Calculated properties

Sn₄TeS₃ (space group Pmn2₁, #31) | r2SCAN+rVV10 | net magnetic moment μ 0.00 μ_B/atom
CuHg₂BS₄ (space group I4̄, #82) | r2SCAN+rVV10 | net magnetic moment μ 0.00 μ_B/atom
YSc₂O₄ (space group Pm, #6) | r2SCAN | net magnetic moment μ 0.02 μ_B/atom
Mn₃N (space group P6₃22, #182) | optB86b-vdW | net magnetic moment μ 0.00 μ_B/atom
NaBaCa (space group P4/nmm, #129) | r2SCAN+rVV10 | net magnetic moment μ 0.00 μ_B/atom
PdCu₃Ga₈ (space group P4/mmm, #123) | MS2 | net magnetic moment μ 0.00 μ_B/atom
Li₃TlCl₆ (space group R3, #146) | r2SCAN | net magnetic moment μ 0.00 μ_B/atom
SrZr₇Ta₈C₁₆ (space group P1̄, #2) | r2SCAN | net magnetic moment μ 0.00 μ_B/atom
In₄SbTe₃ (space group I4/mmm, #139) | r2SCAN+rVV10 | net magnetic moment μ 0.00 μ_B/atom
ZrWSi (space group Pnma, #62) | r2SCAN | net magnetic moment μ 0.00 μ_B/atom
Y₄In₃(BAs₂O₈)(AsO₄)₆ (space group I4̄2m, #121) | B3LYP | net magnetic moment μ 0.00 μ_B/atom
RhRu11O48 (space group C2) | r2SCAN+rVV10 (remark: the magnetic order is undecided) | net magnetic moment μ 0.02 μ_B/atom
Y₂₇CuB₅₃ (space group P6̄m2, #187) | r2SCAN | net magnetic moment μ 0.00 μ_B/atom
RbUCl₆ (space group R3̄, #148) | r2SCAN+rVV10 (remark: the magnetic order is undecided) | net magnetic moment μ 0.12 μ_B/atom
Y₂ZrCo₂ (space group Immm, #71) | r2SCAN | net magnetic moment μ 0.00 μ_B/atom
AgCuSnTe3 (space group Cc) | r2SCAN+rVV10 | net magnetic moment μ 0.00 μ_B/atom
Ca₂Pt₃O₈ (space group R3̄m, #166) | HSE06 | net magnetic moment μ 0.00 μ_B/atom
ZrPd₂Al₅ (space group I4/mmm, #139) | r2SCAN | net magnetic moment μ 0.00 μ_B/atom
Ni₁₅Si₂₄Bi (space group P3m1, #156) | r2SCAN | net magnetic moment μ 0.00 μ_B/atom
Mg₄HgS₅ (space group I4̄, #82) | r2SCAN+rVV10 | net magnetic moment μ 0.00 μ_B/atom
In₁₅Ge₁₆ReTe₄₈ (space group C2, #5) | r2SCAN+rVV10 (remark: the magnetic order is undecided) | net magnetic moment μ 0.03 μ_B/atom
Hf₂₄SnSi₇O₆₄ (space group P4̄2m, #111) | r2SCAN | net magnetic moment μ 0.00 μ_B/atom
YScO3 (space group Pnma) | r2SCAN | net magnetic moment μ 0.00 μ_B/atom
Ru₃Rh₅ (space group Pmm2, #25) | r2SCAN | net magnetic moment μ 0.00 μ_B/atom
MnZr3(P2O7)4 (space group P1) | HSEsol (remark: the magnetic order is undecided) | net magnetic moment μ 0.07 μ_B/atom
Ir₂ZrSi (space group Pnma, #62) | r2SCAN | net magnetic moment μ 0.00 μ_B/atom
Fe7PtN2 (space group Fm-3m) | r2SCAN | net magnetic moment μ 1.95 μ_B/atom
AgCd₂AlSe₄ (space group I4̄2m, #121) | r2SCAN | net magnetic moment μ 0.00 μ_B/atom
PdGa26As27 (space group F-43m) | r2SCAN | net magnetic moment μ 0.00 μ_B/atom
W₁₅Mo₁₆Fe (space group F4̄3m, #216) | PBEsol | net magnetic moment μ 0.08 μ_B/atom
Li2Ti6O13 (space group C2/m) | HSE06 | net magnetic moment μ 0.00 μ_B/atom
CdZn15Ge16O48 (space group R3) | r2SCANh | net magnetic moment μ 0.00 μ_B/atom